First-principles data

A Zn atom (bonded to 3 O at 1.86 to 1.91 Å) in underdense amorphous InGaZnO4 of density 5.24 g/cm³ (quenched structure 8, no defects) was studied in r2SCAN (remark: such values missed their lab check; a learned potential made the glass), where its ⁶⁷Zn quadrupole coupling C_Q (eQV_zz/h) equals 54.2 MHz and its η (EFG) equals 0.18.